compound	symmetry	case	method	remark	result
the aqueous cleavage of the Si-Cl bond of SiCl2(OH)-Cl by water (helped by HF)	-	3 further explicit waters, etchant at 1 mol/L, associative path	ωB97M-V/SMD//B3LYP-D4	this method missed its lab check	gas-phase electronic term ΔE‡_gas of the Gibbs energy of activation at 25 °C 39.0 kJ/mol; contribution of implicit solvation to the free energy of activation at 25 °C 18.5 kJ/mol; ΔZPE‡ at 25 °C -5.2 kJ/mol; thermal enthalpy term ΔH‡_therm of the Gibbs energy of activation at 25 °C -3.1 kJ/mol; entropic component of the activation free energy (−TΔS, 25 °C) 6.3 kJ/mol
F-covered monoclinic HfO₂(1̄11), 18.3 F atoms/nm²	-	reaction Hf* + 4 F* + CH3OH(g) → Hf vacancy + HfF3(OCH3)(g) + HF(g) at a top Hf atom (originally bonded to already come out onto the surface, 6.3 Å from its site, and has 6 F), with surface reconstruction, 1.31 nm² surface cell	ωB97M-V//r2SCAN+rVV10	r2SCAN+rVV10 missed its lab check on which materials etch; the surface has many rebuilt forms, and lower ones may exist; the surface is metastable, as it has a lower form	overall reaction energy, normalised to the number of atoms removed 3.28 eV
a single Cu adatom on Rh(111) under 3% of biaxial compression	-	-	DFT (PBEsol)	not checked against measurements	lowest hopping diffusion barrier 0.111 eV
carbon	#194	layered graphitic form, fully relaxed shear deformation on the (0001)[21̄1̄0] slip system	rev-vdW-DF2	the same calculation in r2SCAN+rVV10 missed its lab check; so low a stress is rough, and there may be a later peak	theoretical strength in shear τth (first local maximum of the Cauchy stress) 0.25 GPa
bare (100) face of TiN	-	reaction [C2H6N]* + Mo(PhEt)2 → [C2H6N]Mo(PhEt)* + PhEt (Mo(PhEt)2 = bis(ethylbenzene)molybdenum) at a full inhibitor layer of bis(dimethylamino)dimethylsilane (bound by SiMe2(NMe2)2 → SiC4H12N* + C2H6N*; 1.1 per nm²), less one molecule per cell,, A = 1.78 nm² per cell	rev-vdW-DF2//r2SCAN+rVV10	not checked against measurements; a structure isn't fully relaxed	ΔE_rxn (separated reactants → adsorbed products) -1.23 eV
In₂O₃ in the amorphous state	-	O atom (bonded to 4 In; 2.71 Å from the defect) at an O vacancy (charge 0; the missing O was bonded to 4 In; nearest metals In at 1.6 Å, In at 1.8 Å, In at 2.4 Å, In at 2.5 Å and In at 3.7 Å)	r2SCAN meta-GGA	not checked against measurements; a learned potential made the glass; with the core hole its sign may differ	O 1s binding energy shift in the initial-state approximation, relative to the O mean in the pristine film 0.03 eV; O 1s BE shift (initial state only, same atom, defective minus pristine) 0.20 eV
gas-to-solid reaction forming one NbSi₂(s) from NbCl₅(g) and 9/2 SiH₃CH₃(g), with 5/2 SiCl₂(g), 27/4 H₂(g) and 9/2 CH₃(g) as by-products	-	-	ωB97M-V with measured sublimation enthalpies and rev-vdW-DF2's formation energy of the solid	this method missed its lab check	change in enthalpy on reaction, ΔH, at 298 K 9.49 eV
SiO₂(101) surface (α-cristobalite) bearing 4.9 OH/nm² as single silanols	-	reaction O-Mo(NtBu)2(NMe2)* + H2O → O-Mo(NtBu)(NHtBu)(NMe2)(OH)* (addition across a double bond; following O-H* + Mo(NtBu)2(NMe2)2 → O-Mo(NtBu)2(NMe2)* + HNMe2; the grafted Mo is bonded to one O of the surface), A = 1.63 nm² per surface cell	r2SCAN+rVV10	not checked against measurements	precursor-state adsorption energy before reaction (negative = bound) -0.24 eV; E(product) − E(separated reactants) -0.09 eV; reaction energy relative to the separated reactants, product at the best site found -0.43 eV
β-Si3N4	P63/m	Sn on Si's site, net spin 0 μB at charge 0 and 1 μB at charge -1	DD-r2SCAN	one charge is never the lowest (negative U); such values missed their lab check	Franck–Condon energy EFC in final charge state 0, from the ground-state geometry of initial charge state -1 1.78 eV; Huang–Rhys S of the final charge state 0 after a vertical transition at the geometry of charge state -1 64; effective phonon energy ħΩ in charge state 0, along the 0/-1 configuration coordinate 25 meV; Franck–Condon energy EFC in final charge state -1, from the ground-state geometry of initial charge state 0 1.15 eV; Huang–Rhys S of the final charge state -1 after a vertical transition at the geometry of charge state 0 37; effective phonon energy ħΩ in charge state -1, along the 0/-1 configuration coordinate 26 meV
the reaction Ir(CH2CHCH2)(CO)3* → Ir(CH2CCH2)(CO)3* + H* on Ir(211)	-	-	RPBE//rev-vdW-DF2	this method puts whole depositions too far uphill	reaction energy with each species adsorbed separately -1.16 eV
reaction Cu(P(CH3)3)(acac)* → Cu(P(CH3)3)* + acac* on Cu(111)	-	acac: acetylacetonate	r2SCAN+rVV10//rev-vdW-DF2	the same calculation in rev-vdW-DF2 missed its lab check	energy barrier for the surface reaction from the adsorbed initial state 0.33 eV; apparent activation barrier, referenced to the gas-phase reactant -2.01 eV
gas-phase reaction Si(OH)(OtBu)3 + H2O → Si(OH)2(OtBu)2 + tBuOH	-	-	ωB97M(2)//PBE0-D3(BJ)	not checked against measurements; the barrier from the reactants' complex may be much higher	Δ‡H (one step, 298 K, from separated reactants) 108.8 kJ/mol
gas-phase reaction In(iPr)Cl2 → InCl2 + iPr	-	-	r2SCAN-D4//PBE0-D3(BJ)	not checked against measurements	bond strength as the dissociation enthalpy at T = 298 K 198.9 kJ/mol
gas-phase reaction NbMeCl4 → NbCl4 + Me	-	-	a collision-limit estimate on ωB97M(2)//PBE0-D3(BJ)	not checked against measurements	log10 of an upper bound on the high-pressure rate constant in s⁻¹ at 200 °C -0.3; log10 of an upper bound on the high-pressure rate constant in s⁻¹ at 300 °C 2.9; log10 of an upper bound on the high-pressure rate constant in s⁻¹ at 400 °C 5.1
clean W(110)	-	reaction Al(iBu)3 → C12H26Al* + H* (by C-H scission; Al(iBu)3 = triisobutylaluminium), 1.48 nm² periodic slab, gas held at 10 Pa	transition-state theory on rev-vdW-DF2//r2SCAN+rVV10	this method missed its lab check on sticking probabilities; with estimated vibrations	Ea(from adsorbed state, 250 °C) in the Arrhenius rate law 0.36 eV; log10 k_fwd (k_fwd in s⁻¹, adsorbed reactant) at 250 °C 10.1; log10(k_−1/s⁻¹) for the reverse step at 250 °C -0.7; log10 of the reactive sticking probability at 250 °C 0.0
Mo-site Cr paired with a neighbouring S vacancy in free-standing ML 2H-MoS₂	-	-	r2SCAN+rVV10	not checked against measurements	formation energy when neutral (from bcc Cr, bcc Mo and α-S) 3.81 eV
SiC	P63mc	Al on C's site at the single Shockley stacking fault (4,2) on (0001), 6H polytype, Zhdanov numbers counted towards the Si face, charge -1	HSE06 on r2SCAN geometries	not checked against measurements	dopant segregation energy at the site closest to the fault plane, taken from the side of the polar fault with the lower dopant energy, negative values meaning segregation is favored -0.051 eV
amorphous indium gallium oxide with an atomic In:Ga ratio of 1:1	-	interstitial H (charge 0; as H on metal; nearest metals In at 1.9 Å, Ga at 2.3 Å, In at 2.5 Å, Ga at 2.9 Å and In at 3.1 Å)	LAK on r2SCAN geometries	not checked against measurements; a learned potential made the glass; the structure isn't a minimum in HSE06; this form is never the stable one in HSE06	standard deviation σ of the entire In, Ga and H hyperfine pattern in ESR 41.9 mT; standard deviation of the complete electron paramagnetic resonance line shape from hyperfine coupling to all indium, gallium and hydrogen nuclei but the single largest contributor 20.2 mT; spin participation number divided by the number of atoms in the cell (N ≈ 180) 0.028
the reactant complex of the gas-phase ligand exchange WOCl4 + Al(C2H5)3 → WO(C2H5)Cl3 + Al(C2H5)2Cl	-	singlet	ωB97X-D3(BJ)	-	Al–Cl distance (bond formed in the reaction) 2.31 Å; MBO(Al–Cl) for the bond formed during the reaction 0.51
benzaldehyde adsorbed on Si0.5Ge0.5(100)-(2×1), with one H on each dimer atom	-	non-dissociative adsorption, θ = 0.82 nm⁻²	HSE06-D3//r2SCAN+rVV10	not checked against measurements; one random arrangement of the alloy; at best metastable, as a reacted form is lower in r2SCAN+rVV10	adsorption energy E_ads (negative = exothermic) -0.50 eV
elementary step NH₂NH* → NHNH* + H* on β-Mo₂N(001) (Mo/N termination)	-	-	r2SCAN+rVV10//rev-vdW-DF2	the same calculation in rev-vdW-DF2 missed its lab check	energy barrier for the surface reaction from the adsorbed initial state 0.86 eV
amorphous 5:1:3 indium-gallium-zinc oxide	-	In atom (neighbours O at 2.06, 2.12, 2.21, 2.23, 2.28 and 2.57 Å; nearest metal In at 3.18 Å; 4.34 Å from the defect) at an O vacancy (charge +1; the missing O was bonded to 4 In; nearest metals In at 2.0 Å, In at 2.3 Å, In at 2.4 Å, In at 2.6 Å and In at 3.7 Å)	r2SCAN meta-GGA	not checked against measurements; a learned potential made the glass; it may ionize in a larger cell; this method's Ga and In couplings were 30 to 70% too small in two measured radicals; the isotropic part lacks core polarization; this form is never the stable one in HSE06	¹¹⁵In Fermi contact hyperfine coupling 130 MHz; smallest-magnitude principal value of the ¹¹⁵In hyperfine tensor 129 MHz; intermediate-magnitude principal value of the ¹¹⁵In hyperfine tensor 129 MHz; strongest principal hyperfine coupling to the indium-115 nucleus 133 MHz
BaAl₂Si₂	#139	DFT-r2SCAN optimised crystal structure	r2SCAN meta-GGA	-	Fermi velocity averaged over the Fermi surface 6.50 ×10⁵ m/s
dicobalt hexacarbonyl tert-butylacetylene adsorbed on bare Ru(0001)	-	non-dissociative adsorption, θ = 0.63 nm⁻²	rev-vdW-DF2	partly dissociated, with a bond stretched by over 18%	shortest C_ads–Ru_surf bond distance 2.08 Å
InGaZnO₄ in the amorphous state	-	O atom (bonded to 2 In and 1 Ga; 3.41 Å from the defect) at an O vacancy holding one H (charge -1; as H on metal; the missing O was bonded to 1 In, 1 Ga and 1 Zn; nearest metals Ga at 1.4 Å, In at 1.7 Å, Zn at 2.2 Å, Zn at 3.3 Å and In at 3.5 Å)	r2SCAN meta-GGA	not checked against measurements; a learned potential made the glass; metals trap two of the electrons, and in HSE06 such forms are almost never as stable as charge +1; without the cell's charged background, about 0.2 eV higher per unit of positive charge; with the core hole its sign may differ	O 1s binding energy shift in the initial-state approximation, relative to the O mean in the pristine film -0.23 eV; O 1s BE shift (initial state only, same atom, defective minus pristine) -0.10 eV
the reaction CHCC* → CH* + C2* on Ni(111)	-	-	harmonic transition-state theory on RPBE//rev-vdW-DF2	-	log10(k1/s⁻¹), forward step, T = 200 °C 0.4; log10(k1/s⁻¹), forward step, T = 300 °C 2.6; log10(k1/s⁻¹), forward step, T = 400 °C 4.2; log10 of the site-normalized backward rate constant in s⁻¹ at unit coverages, 300 °C 4.7
wurtzite ZnO containing 25 at.% beryllium relative to total cations	-	σ = 0, monodomain, single SQS configuration, Zn₃₆Be₁₂O₄₈	r2SCAN meta-GGA	not checked against measurements; functionals disagree widely	piezoelectric coefficient e33 1.00 C/m²
RbIn4	I4/mmm	r2SCAN structure	LAK + Boltzmann transport with a constant mean free path	the same calculation in r2SCAN missed its lab check; a component's sign depends on the scattering that is assumed; so anisotropic that a polycrystal's value can lie far from the mean	ordinary Hall coefficient R0 at 295 K in a weak field parallel to a (negative for electron-like carriers) 1.74 ×10⁻¹⁰ m³/C; ordinary part of the weak-field Hall coefficient at 295 K for H//c (RH < 0 if electron-like) 4.31 ×10⁻¹⁰ m³/C; ordinary RH at 295 K (low-field limit, directional average, negative if electron-like) 2.60 ×10⁻¹⁰ m³/C
NaAuSn	Pnma	r2SCAN structure, axes b < a < c	r2SCAN + Boltzmann transport with a constant mean free path	this method missed its lab check; the bands' parts of the mean Hall coefficient nearly cancel, so unequal scattering could change even its sign	apparent Hall density at T = 295 K based on the magnitude of the average RH 2.71 ×10²² cm⁻³; Hall mobility at 295 K normalized to a 1 nm mean free path 0.918 cm²/(V s)
the gas-phase dissociation MgCl(SH) → MgCl + SH	-	-	PBE0-D3(BJ)//ωB97X-D3(BJ)	not checked against measurements	bond dissociation energy at 0 K 3.42 eV
N_O defect in a-In-Ga-Zn-O with a cation ratio of In:Ga:Zn = 4:2:3	-	parent site O, CN = 3: Ga (1.80 Å), Zn (1.89 Å), In (2.14 Å)	HSE06 (relaxed in HSE06)	a learned potential made the glass; not checked against measurements, and a related check on crystals missed; the RPA puts such levels lower in energy; one site in one model	(1+/1-) transition level below the conduction band 0.92 eV
gaseous GeCl3(NCO)	-	name: trichloro(isocyanato)germane	ωB97M-V//ωB97X-D3(BJ)	not checked against measurements	VIE 11.58 eV; ionization energy (adiabatic) 11.00 eV; EA (vertical) 0.42 eV; adiabatic electron affinity EA_ad 1.93 eV; VDE of the anion 3.70 eV